Calculated properties

| Formula | Symmetry | Theory | Remark | Result |
|---|---|---|---|---|
| tetragonal NbVSn | I4mm | r²SCAN | - | interband imaginary permittivity ε″ at 0.5 eV 28; interband imaginary permittivity ε″ at 0.75 eV 38; interband imaginary permittivity ε″ at 1 eV 32; interband imaginary permittivity ε″ at 1.25 eV 29; interband imaginary permittivity ε″ at 1.5 eV 31; interband imaginary permittivity ε″ at 2 eV 27 |
| LaPtP | P63/mmc | r²SCAN | - | ħω_p 2.10 eV; RMS Fermi velocity 3.66 ×10⁵ m/s; product of electrical resistivity ρ and carrier mean free path λ 45.5 ×10⁻¹⁶ Ω m²; minimum unscreened plasma frequency 1.50 eV; plasma frequency along the direction where it is highest 2.34 eV; ρλ product along the best axis 38.7 ×10⁻¹⁶ Ω m² |
| K2ThW3O12 | R-3m | r²SCAN+SOC | - | magnitude of the valence-band spin splitting 0.00 meV; VB spin-splitting coefficient α 0.00 eV Å; energy separation of the spin-split conduction bands 0.00 meV; spin-splitting coefficient α for conduction electrons 0.00 eV Å |
| trigonal K2AlF6 | P-3m1 | r²SCAN | - | enthalpy of formation -3.08 eV per atom |
| Ti4CuAlN2 | P-6m2 | r²SCAN | - | avg. Im ε_inter for λ from 800 to 2500 nm 36 |
| cubic Hg6TiP4Cl7 | Pa-3 | r²SCAN | - | enthalpy of formation -0.81 eV per atom |
| hexagonal Ca3AuIn3Sn2 | P-62m | r²SCAN | - | enthalpy of formation -0.67 eV per atom |
| cubic Fr2MgFe(CN)6 | Fm-3m | r²SCAN+SOC | - | magnitude of the valence-band spin splitting 0.00 meV; VB spin-splitting coefficient α 0.00 eV Å; energy separation of the spin-split conduction bands 0.00 meV; spin-splitting coefficient α for conduction electrons 0.00 eV Å |
| zinc-blende CdTe | - | r²SCAN+SOC | - | energy separation between the VBM and the split-off band 0.83 eV; magnitude of the valence-band spin splitting 0.00 meV; energy separation of the spin-split conduction bands 0.00 meV |
| monoclinic Tl2YBiS4 | P2/m | r²SCAN+rVV10 | - | Y–S nearest-neighbor distance 2.76 Å; Bi–S nearest-neighbor distance 2.82 Å; Tl–S nearest-neighbor distance 3.17 Å |
| C5H11N2O5P | P-1 | r²SCAN+rVV10 | - | H–O nearest-neighbor distance 0.99 Å; H–N nearest-neighbor distance 1.02 Å; C–H nearest-neighbor distance 1.08 Å; C–N nearest-neighbor distance 1.33 Å; P–O nearest-neighbor distance 1.51 Å |
| orthorhombic Sc5Pd4Ge6 | Immm | r²SCAN | - | ρλ product along the least favorable axis 60.3 ×10⁻¹⁶ Ω m² |
| monoclinic Sc4Ni2InGe4 | C2/m | r²SCAN | - | ħω_p 1.96 eV; RMS Fermi velocity 3.13 ×10⁵ m/s; product of electrical resistivity ρ and carrier mean free path λ 43.5 ×10⁻¹⁶ Ω m²; minimum unscreened plasma frequency 1.24 eV; plasma frequency along the direction where it is highest 2.62 eV; ρλ product along the best axis 26.3 ×10⁻¹⁶ Ω m² |
| triclinic Mg2Ga4Sn | P-1 | r²SCAN | - | atomic volume 20.5 Å³ per atom |
| orthorhombic Ba3GeAs4 | Pnma | r²SCAN+rVV10 | - | slope of Eg versus pressure 42.1 meV/GPa; theoretical bandgap volume deformation potential αV -1.60 eV; theoretical V(∂Eg^dir/∂V) -2.00 eV; bulk modulus (K) 38.0 GPa |
| YNi2Zn4 | P42/mnm | r²SCAN | metallic, and in good metals electrons carry most of the heat | bulk modulus divided by modulus of rigidity 2.95; longitudinal acoustic velocity 4.71 km/s; transverse elastic wave velocity vt 2.28 km/s; mean sound speed 2.56 km/s; Debye characteristic temperature 309 K; κL,min 0.85 W m⁻¹ K⁻¹ |
| monoclinic V2(SO4)3 | C2/c | r²SCAN+U | - | Curie temperature (Tc) 12 K; mean-field transition temperature TMF 17 K; Curie–Weiss θ 17 K; energy width of the spin-wave spectrum 7.6 meV; spin-wave exchange stiffness D 15 meV Å²; exchange stiffness coefficient 0.12 pJ/m |
| orthorhombic BaPtInSn2 | Imm2 | r²SCAN | - | number of electrons in occupied 5p states per In atom 2.2; In 5p-band center vs. EF (occupied states) -3.09 eV; number of electrons in occupied 5s states per Sn atom 1.5; Sn 5s-band center vs. EF (occupied states) -7.22 eV; number of electrons in occupied 5p states per Sn atom 2.8; Sn 5p-band center vs. EF (occupied states) -2.80 eV |
| monoclinic Na3NbO4 | P2/c | r²SCAN shifted to the HSE06 gap | - | long-wavelength limit of the optical refractive index n∞ 1.86; high-frequency relative permittivity 3.45; optical constant n at 589 nm 1.90; long-wavelength refractive-index anisotropy 0.043; birefringence at a wavelength of 589 nm 0.047; Abbe number 32 |
| orthorhombic Ra2CmO4 | Pbam | HSE06 | - | theoretical E_gap 1.63 eV |
| Cs2SrSnBr6 | P4/mmm | r²SCAN+rVV10 shifted to the HSE06 gap | - | long-wavelength limit of the optical refractive index n∞ 2.00; high-frequency relative permittivity 3.99; optical constant n at 589 nm 2.11; long-wavelength refractive-index anisotropy 0.203; birefringence at a wavelength of 589 nm 0.275; optical absorption edge at 1 μm⁻¹ (direct transitions only) 1.74 eV |
| orthorhombic Ti2Rh5Pt | Pbam | r²SCAN | - | ρλ product along the least favorable axis 10.3 ×10⁻¹⁶ Ω m² |
| triclinic RbPoO2(OH) | P-1 | r²SCAN | - | O–H nearest-neighbor distance 0.98 Å; Po–O nearest-neighbor distance 1.97 Å; Rb–O nearest-neighbor distance 2.81 Å |
| tetragonal HfTi2Ni4Sb4 | I-42m | r²SCAN | - | Ni–Sb nearest-neighbor distance 2.50 Å; Ti–Ni nearest-neighbor distance 2.51 Å; Hf–Ni nearest-neighbor distance 2.55 Å |
| monoclinic Na3Sc2InO6 | C2/m | r²SCAN | - | number of electrons in occupied 3d states per Sc atom 1.2; band center ε_3d − E_VBM of occupied Sc states -1.99 eV; number of electrons in occupied 5s states per In atom 0.6; band center ε_5s − E_VBM of occupied In states -5.02 eV; number of electrons in occupied 5p states per In atom 0.7; band center ε_5p − E_VBM of occupied In states -2.64 eV |
| hexagonal Ti2NbAlB8 | P6/mmm | r²SCAN | - | mean Bader effective charge QB of Ti 1.52 e; mean Bader effective charge QB of Nb 1.40 e; mean Bader effective charge QB of Al 2.36 e; mean Bader effective charge QB of B -0.85 e |
| orthorhombic Sr2AgGa2 | Amm2 | r²SCAN | - | ρλ product along the least favorable axis 36.9 ×10⁻¹⁶ Ω m² |
| tetragonal ZrPtAl5 | P4/mmm | r²SCAN | - | reflectivity at 450 nm 46 %; reflectivity at 550 nm 48 %; reflectivity at 633 nm 54 %; reflectivity at 650 nm 54 % |
| triclinic FeH10C8O12 | P-1 | r²SCAN+U+rVV10 shifted to the HSE06 gap | - | optical absorption edge at 1 μm⁻¹ (direct transitions only) 2.92 eV; theoretical offset of the absorption onset above the band gap 0.08 eV; optical absorption edge at 10 μm⁻¹ (direct transitions only) 3.28 eV; direct optical absorption coefficient α at λ = 589 nm 0.00 per μm; ideal solar conversion efficiency of a 0.5 micron thick PV cell without phonon-assisted absorption 4.2 % |
| monoclinic BiMgO(PO4) | P21/c | r²SCAN shifted to the HSE06 gap | - | optical absorption edge at 1 μm⁻¹ (direct transitions only) 5.57 eV; theoretical offset of the absorption onset above the band gap 0.20 eV; optical absorption edge at 10 μm⁻¹ (direct transitions only) 5.79 eV; direct optical absorption coefficient α at λ = 589 nm 0.00 per μm; ideal solar conversion efficiency of a 0.5 micron thick PV cell without phonon-assisted absorption 0.0 % |
| rhombohedral RbLi2SbI6 | R-3 | HSE06 | - | theoretical smallest direct gap 3.36 eV; theoretical Eg (with SOC) 2.95 eV; theoretical direct band gap with SOC 3.05 eV |
| triclinic BaC2O4 | P-1 | r²SCAN | - | effective mass of electrons 3.80 mₑ |